First-principles data

When neutral P on the As site (P<sub>As</sub>) in tetragonal Cs<sub>2</sub>Sr<sub>2</sub>PAs (P4mm) (24-atom supercell, elemental reference states) is calculated with HSE06 (remark: doubtful: it includes the strain energy of another functional's geometry), the formation energy is 0.30 eV.

When neutral Mo on the S site (Mo<sub>S</sub>) (site 5 of 8) in monoclinic TaWMo<sub>2</sub>S<sub>8</sub> (Pm) (24-atom supercell, elemental reference states) is calculated with SOGGA11 (remark: doubtful: it includes the strain energy of another functional's geometry), the formation energy is 3.11 eV.

We ran r2SCAN+rVV10 on neutral Se on the Mo site (Se<sub>Mo</sub>) (next to 2 S, 2 Se and 2 Te) in triclinic Mo<sub>4</sub>SSe<sub>3</sub>Te<sub>4</sub> (P1) (24-atom supercell, elemental reference states) and found that its formation energy is 4.44 eV.

When neutral O in an interstitial position (O<sub>i</sub>) in tetragonal NaAgF<sub>4</sub> (I4/mcm) (24-atom supercell, elemental reference states) is calculated with MACE-MPA-0 (machine-learned potential), the formation energy is 1.79 eV.

When the neutral O self-interstitial (O<sub>i</sub>) in orthorhombic Sr<sub>3</sub>GeO (Imma) (30-atom supercell, elemental reference states) is calculated with r2SCAN, the formation energy is -3.98 eV.

We ran HSE06 on a neutral Ba vacancy in Ba2CaMg3 (P4/mmm) (24-atom cell, from the pure elements) (remark: doubtful: it includes the strain energy of another functional's geometry) and found that its formation energy is 1.38 eV.

We ran r2SCAN on neutral Al on the Zr site (Al<sub>Zr</sub>) (site 2 of 5) in tetragonal ScZr<sub>12</sub>Al<sub>3</sub> (P4/mmm) (32-atom supercell, elemental reference states) and found that its formation energy is -0.56 eV.

We ran PET-MAD-S 1.6 (machine-learned potential) on the neutral P self-interstitial (P<sub>i</sub>) in rhombohedral Y<sub>8</sub>ZnP<sub>3</sub>Te<sub>4</sub> (R-3m) (32-atom supercell, elemental reference states) and found that its formation energy is -1.22 eV.